Calculated properties

PdPtSi2 in P21/m was studied in r2SCAN, where its elastic constant (C44) equals 88.9 GPa, its elastic constant (C55) equals 102 GPa, its elastic constant (C66) equals 71.1 GPa, its elastic constant (C15) equals -2.0 GPa, its elastic constant (C25) equals -4.8 GPa and its elastic constant (C35) equals -2.2 GPa.